Compound, Space group, System, Theory, Remark, Result
B2 Fe1 In1 O6, R3̄, "substitutional lead on the indium site (PbIn), 1 in 4", PBEsol+DMFT, not the ground state, largest lasting moment of a d shell in the paramagnet 4.734 μB; largest instantaneous moment of a d shell 4.759 μB
Co4 Nb1 Ti5, P4/mmm, -, PBEsol+DMFT, -, largest lasting moment of a d shell in the paramagnet 0.503 μB; largest instantaneous moment of a d shell 1.761 μB; mass enhancement of the quasiparticles 1.596